HSE06 hybrid DFT predicts that Br_P substitutional impurity in free-standing 2D black phosphorus (phosphorene) (remark: such sites, shapes and spins missed their lab check) has a net spin moment (charge 0) of 0.0 μB, a distance from the Br atom to its nearest neighbour, P (charge 0) of 2.24 Å, a Bader charge of the Br atom (charge 0) of -0.35 e, a net spin moment (charge -1) of 1 μB, a distance from the Br atom to its nearest neighbour, P (charge -1) of 2.44 Å and a Bader charge of the Br atom (charge -1) of -0.43 e. HSE06 hybrid DFT predicts that O vacancy with 2 added H atoms near the amorphous HfO₂/amorphous InGaZnO₄ interface (6.3 Å into the amorphous InGaZnO4 from interface 1) (remark: one site in one model; the passivant doesn't stay bonded at the defect) has a net spin moment (charge state +3) of 1 μB and a largest Hirshfeld spin of one atom, on Ga (charge state +3) of 0.21 μB. HSE06 hybrid DFT gives N_O-F complex near the a-Al₂O₃/a-InGaZnO₄ interface (0.2 Å into the amorphous InGaZnO4 from interface 1) (remark: one site in one model) a net spin moment (charge state +2) of 2 μB and a largest Hirshfeld spin of one atom, on N (charge state +2) of 1.10 μB. HSE06 hybrid DFT gives near-interfacial V_O defect with one H atom added, a-SiO₂ on a-InGaZnO₄, model #2 (2.1 Å into the amorphous InGaZnO4 from interface 2) (remark: one site in one model; the passivant doesn't stay bonded at the defect; its depth differs with its charge) a net spin moment (charge state +3) of 0.00 μB, a length of the H atom's shortest bond, to O (charge state +3) of 0.997 Å and an intrinsic atomic orbital (IAO) charge of the H atom (charge state +3) of 0.36 e. HSE06 hybrid DFT gives C_i near the SiO₂/4H-SiC interface, polar (0001) and (000-1) faces (6.8 Å into the 4H-SiC from interface 1, the Si face, (0001), of 4H-SiC against SiO2, bonded to 1 C + 2 Si at charge +2, bonded to 1 C + 3 Si at charge -2) (remark: one site in one model) a net spin moment (charge state +1) of 1 μB, a length of the C atom's shortest bond, to C (charge state +1) of 1.309 Å, an intrinsic atomic orbital (IAO) charge of the C atom (charge state +1) of -0.44 e and a largest Hirshfeld spin of one atom, on C (charge state +1) of 0.29 μB. HSE06 hybrid DFT gives Hf_Te defect in a free-standing 2H-MoTe₂ monolayer (remark: such sites, shapes and spins missed their lab check) a net spin moment (charge +1) of 1 μB, a distance from the Hf atom to its nearest neighbour, Mo (charge +1) of 2.63 Å, a Bader charge of the Hf atom (charge +1) of 1.25 e, a net spin moment (charge 0) of 0.0 μB, a distance from the Hf atom to its nearest neighbour, Mo (charge 0) of 2.69 Å and a Bader charge of the Hf atom (charge 0) of 1.24 e. HSE06 hybrid DFT predicts that a vacancy of Se in free-standing monolayer InSe (remark: such sites, shapes and spins missed their lab check) has a net spin moment (charge +2) of 0.0 μB, a net spin moment (charge +1) of 1 μB, a net spin moment (charge 0) of 0.0 μB, a net spin moment (charge -1) of 1 μB and a net spin moment (charge -2) of 0.0 μB. HSE06 hybrid DFT predicts that Ta substituting for W in an isolated 2H-WSe₂ monolayer biaxially stretched by 2% (remark: the spin is unsure; such sites, shapes and spins missed their lab check) has a net spin moment (charge +1) of 2 μB.